compound; symmetry; case; theory; remark; result
SrRhGa intermetallic; No. 129; +1.5% biaxial strain in (001), no Poisson relaxation; DFT-PBEsol; -; lowest zone-center optical phonon frequency (negative if imaginary) 91.15 1/cm
calcium lead selenide (CaPbSe₂); No. 166; -; DFT-PBEsol; doubtful; static ε_r 26
As2Se3; C2/m; -1.5% uniaxial strain along [010]; rVV10; -; lowest zone-center optical phonon frequency (negative if imaginary) 44.31 1/cm
ordered Ti₁.₅Hf₀.₅CN; No. 65; lattice parameters set to Ti₃NbC₂N₂ values; optB88-vdW; -; density of states within about 0.2 eV of the Fermi energy 0.320 states/eV per atom
SrZnSi₂N₄; No. 82; lattice parameters set to CaZnSi₂N₄ values; HSE06+BSE; -; n at 589 nm including e–h interaction 2.352
TiPt₆Pd intermetallic; No. 123; +1% equibiaxial strain in (001); DFT-r2SCAN; -; "density of states within about 0.2 eV of the Fermi energy 0.879 states/eV per atom; E_strain 2.581 meV atom⁻¹; average in-plane normal stress (+ tensile, − compressive) 2.653 GPa"
ordered CuIn₀.₅Ga₀.₅Se₂; No. 121; lattice parameters set to Cu₂InGaS₄ values; r²SCAN+D3(BJ)-ATM; -; calculated band gap E_g 0.7 eV
Mg5ZnS2Te4; P3m1; -; DFT-PBEsol; -; "hole effective mass (harmonic mean over directions) 0.456 m0; polycrystalline shear modulus in the Voigt-Reuss-Hill approximation 14.33 GPa; Hill Young's modulus E_H 38.67 GPa; stiffness matrix element C11 66.85 GPa; stiffness matrix element C12 31.80 GPa"
Ga5Al3Sb8; P3m1; -; PET-OMat-S (machine-learned potential); -; ΔH_f -0.1 eV atom⁻¹
InB₃As₄; No. 115; -; MACE-MPA-0 (machine-learned potential); doubtful: it relaxed to a cell whose proportions differ from the given one's by over 8%; atomic volume 17 Å3/atom
ordered ZnS₀.₂₅Se₀.₅Te₀.₂₅; No. 121; -; DFT (LDA); -; atomic volume 22 Å3/atom
Sr₂P₂O₇; No. 12; -; DFT-r2SCAN; -; CBM effective mass 0.51 m0